At the r²SCAN level, Zn₂Ni₃Sr₂ (space group C2/m) shows a mean Bader charge (Sr) of 1.33 e, a mean Bader charge (Ni) of -0.67 e and a mean Bader charge (Zn) of -0.32 e.

At the r²SCAN level, ZnCu₂PtSc₄ (space group R3̄m) shows a mean Bader charge (Sc) of 1.54 e, a mean Bader charge (Pt) of -2.36 e, a mean Bader charge (Cu) of -1.25 e and a mean Bader charge (Zn) of -1.29 e.

According to r²SCAN, NbZnSr₂O₆ (space group C2/m) has a mean Bader charge (Sr) of 1.64 e, a mean Bader charge (Zn) of 1.49 e, a mean Bader charge (Nb) of 2.79 e and a mean Bader charge (O) of -1.26 e.

At the r²SCAN level, AgPd₆As (space group C2/m) shows a mean Bader charge (Pd) of -0.07 e, a mean Bader charge (Ag) of 0.14 e and a mean Bader charge (As) of 0.28 e.

At the r²SCAN level, LaPtP (space group I41md) shows a mean Bader charge (La) of 1.68 e, a mean Bader charge (Pt) of -0.96 e and a mean Bader charge (P) of -0.72 e.

According to r²SCAN, CuYPbSe₃ (space group Cmcm) has a mean Bader charge (Pb) of 1.07 e, a mean Bader charge (Y) of 1.93 e, a mean Bader charge (Cu) of 0.29 e and a mean Bader charge (Se) of -1.10 e.

At the r²SCAN+rVV10 level, IrAg₆Cl₁₂ (space group R3̄) shows a mean Bader charge (Ag) of 0.73 e, a mean Bader charge (Ir) of 1.17 e and a mean Bader charge (Cl) of -0.46 e.

According to r²SCAN, Al₂Au₂CaBa (space group P3̄m1) has a mean Bader charge (Ba) of 1.29 e, a mean Bader charge (Ca) of 1.37 e, a mean Bader charge (Au) of -2.23 e and a mean Bader charge (Al) of 0.89 e.

At the r²SCAN level, Ag₄MgCa₂Sr (space group R3̄m) shows a mean Bader charge (Sr) of 1.31 e, a mean Bader charge (Ca) of 1.34 e, a mean Bader charge (Mg) of 1.38 e and a mean Bader charge (Ag) of -1.34 e.

At the r²SCAN+rVV10 level, C18H18ClFeN (space group P-1) shows a mean Bader charge (N) of -1.25 e, a mean Bader charge (H) of 0.06 e, a mean Bader charge (Fe) of 0.83 e, a mean Bader charge (C) of -0.02 e and a mean Bader charge (Cl) of -0.28 e.

According to r²SCAN+rVV10, C₁₄H₁₂CdN₄O₅S₂ (space group C2/c) has a mean Bader charge (Cd) of 1.27 e, a mean Bader charge (C) of 0.47 e, a mean Bader charge (O) of -1.24 e, a mean Bader charge (N) of -1.37 e, a mean Bader charge (H) of 0.29 e and a mean Bader charge (S) of 0.16 e.

According to r²SCAN, Cu₂MgLa₈ (space group C2/m) has a mean Bader charge (La) of 0.54 e, a mean Bader charge (Mg) of -0.87 e and a mean Bader charge (Cu) of -1.71 e.

At the r²SCAN+U level, URb₂Cl₅F (space group Cm) shows a mean Bader charge (Rb) of 0.90 e, a mean Bader charge (U) of 2.49 e, a mean Bader charge (Cl) of -0.71 e and a mean Bader charge (F) of -0.72 e.

At the r²SCAN level, Sc2CrFeSi2C (space group Cm) shows a mean Bader charge (Sc) of 1.63 e, a mean Bader charge (Cr) of 0.55 e, a mean Bader charge (Fe) of -0.13 e, a mean Bader charge (Si) of -1.00 e and a mean Bader charge (C) of -1.67 e.

According to r²SCAN, TiUBaO₆ (space group P2₁/c) has a mean Bader charge (Ba) of 1.69 e, a mean Bader charge (U) of 3.02 e, a mean Bader charge (Ti) of 2.22 e and a mean Bader charge (O) of -1.16 e.

At the r²SCAN level, TaBi₂CaO₈ (space group Cmmm) shows a mean Bader charge (Ca) of 1.62 e, a mean Bader charge (Bi) of 2.44 e, a mean Bader charge (Ta) of 3.02 e and a mean Bader charge (O) of -1.19 e.

According to r²SCAN, barium chromate(VI) (space group P2₁/c) has a mean Bader charge (Ba) of 1.70 e, a mean Bader charge (Cr) of 2.18 e and a mean Bader charge (O) of -0.97 e.

According to r²SCAN, InPdTm (space group P6̄2m) has a mean Bader charge (Tm) of 1.60 e, a mean Bader charge (Pd) of -1.40 e and a mean Bader charge (In) of -0.20 e.

At the r²SCAN+rVV10 level, C14H8O3 (space group P21212) shows a mean Bader charge (C) of 0.21 e, a mean Bader charge (H) of 0.08 e and a mean Bader charge (O) of -1.19 e.

At the r²SCAN level, AuMoV (space group C2/m) shows a mean Bader charge (V) of 0.68 e, a mean Bader charge (Mo) of -0.24 e and a mean Bader charge (Au) of -0.43 e.

According to r²SCAN, SnBa₅Ge₂ (space group I4/mcm) has a mean Bader charge (Ba) of 1.11 e, a mean Bader charge (Sn) of -2.26 e and a mean Bader charge (Ge) of -1.65 e.

According to r²SCAN, Zn₃Pt₄Fe (space group Pmma) has a mean Bader charge (Fe) of 0.90 e, a mean Bader charge (Pt) of -0.72 e and a mean Bader charge (Zn) of 0.65 e.

At the r²SCAN level, Ga₂InCa₂ (space group C2/m) shows a mean Bader charge (Ca) of 1.35 e, a mean Bader charge (In) of -0.57 e and a mean Bader charge (Ga) of -1.06 e.

According to r²SCAN, Sr3IrIn3 (space group C2/m) has a mean Bader charge (Sr) of 1.32 e, a mean Bader charge (Ir) of -1.66 e and a mean Bader charge (In) of -0.76 e.